Task: estimate the DFT (r2SCAN) result for Ge4SSe7 (space group C2) (+0.5% biaxial strain in the (010) plane).
Answer: CBM effective mass 1.40 mₑ

Task: estimate the DFT-PBE result for YSc2In2N5 (space group P1).
Answer: CBM effective mass 0.47 mₑ

Task: estimate the DFT-PBEsol result for Mg2SnSiO6 (space group R3).
Answer: CBM effective mass 0.37 mₑ

Task: estimate the SCAN result for Pt1 S8 Sn3 (space group P-3m1, No. 164).
Answer: CBM effective mass 0.57 mₑ

Task: estimate the optB88-vdW result for Mo4S3Te5 (space group Cm).
Answer: CBM effective mass 0.66 mₑ

Task: estimate the r2SCAN+D3(BJ) result for Ga1 In3 Te4 (space group P3m1, No. 156) (-3% biaxial strain in the (0001) plane).
Answer: CBM effective mass 0.36 mₑ

Q: What does DFT (r2SCAN) give for Hf1 S4 Ti1 (space group P2_1/m, No. 11)?
A: The CBM effective mass is 0.52 mₑ.

Q: What does DFT-PBEsol give for vacancy-ordered double perovskite Cs2TiCl6 (at 3 GPa)?
A: The CBM effective mass is 1.93 mₑ.

Task: estimate the DFT-PBEsol result for Mo1 O9 Te2 (space group Cmmm, No. 65).
Answer: CBM effective mass 0.37 mₑ

Task: estimate the DFT-PBEsol result for alpha-LiFeO2-type LiInO2 (+3% biaxial strain in the (001) plane).
Answer: CBM effective mass 0.31 mₑ

Q: What does DFT (LDA) give for Ag1 Al1 O2 (space group R3m, No. 160) (at 4.5 GPa)?
A: The CBM effective mass is 0.37 mₑ.

Q: What does DFT (r2SCAN) give for Co1 Na2 O4 Sn1 (space group C2/m, No. 12) (+1% biaxial strain in the (001) plane)?
A: The CBM effective mass is 0.49 mₑ.

Q: What does GLLB-SC give for AlGaHfMoO8 (space group Cm) (+1.2% biaxial strain in the (010) plane) (remark: doubtful)?
A: The CBM effective mass is 2.03 mₑ.

Q: What does DFT-PBEsol give for Al1 As2 Ga1 (space group Cm, No. 8) (-1.6% uniaxial strain along [100])?
A: The CBM effective mass is 0.07 mₑ.

Q: What does r2SCAN+D3(BJ)-ATM give for CuAlTi2O6 (space group R3) (remark: doubtful)?
A: The CBM effective mass is 3.16 mₑ.

Task: estimate the optB88-vdW result for ScGaSb2 (space group P3m1).
Answer: CBM effective mass 0.06 mₑ

Q: What does DFT-PBEsol give for thortveitite-type In2Ge2O7 (space group C2/m) (+5.4% shear strain between [100] and [010])?
A: The CBM effective mass is 0.24 mₑ.

Q: What does SCAN give for KNaNb2O6 (space group R3)?
A: The CBM effective mass is 0.83 mₑ.

Task: estimate the DFT-PBEsol result for GeSi11 (space group Cm) (remark: doubtful: the gap is so narrow that the bands may be inverted).
Answer: CBM effective mass 0.27 mₑ

Q: What does WC give for Mg3 P2 (space group P-3m1, No. 164)?
A: The CBM effective mass is 0.34 mₑ.

Q: What does DFT-PBEsol give for delafossite CuRhO2 (+1.5% shear strain between [0001] and [1-100]) (remark: doubtful)?
A: The CBM effective mass is 0.52 mₑ.

Q: What does DFT-PBE give for As4 Cd2 K1 Rb1 Y2 (space group Cm, No. 8) (+3% biaxial strain in the (001) plane)?
A: The CBM effective mass is 0.35 mₑ.

Task: estimate the DFT-PBEsol result for Mg3Pb3S4Se2 (space group Cm).
Answer: CBM effective mass 0.29 mₑ

Task: estimate the r2SCAN+rVV10 result for Ba1 Ge1 O3 (space group R32, No. 155).
Answer: CBM effective mass 0.39 mₑ